Within PBE+D3(BJ), Ga5Al3Se8 (P3m1) (-2% biaxial strain in the (0001) plane) is found to have a calculated energy band gap of 1.16 eV.
Within optB86b-vdW, Ge₂Sc₂Te₅ (P-3m1, trigonal) (+3% strain along the [1-100] axis, no transverse cell relaxation) is found to have a calculated energy band gap of 0.75 eV.